First-principles data

Crystal; Space group; Case; Theory; Remark; Result
ordered Sc0.5In0.5N; #123; -; GW (G0W0@PBE); -; calculated band gap 1.2 eV
rubidium tantalate (RbTaO3); #38; on the lattice of KTaO3; GGA-PBE; doubtful; average nearest-neighbor distance 2.150 Å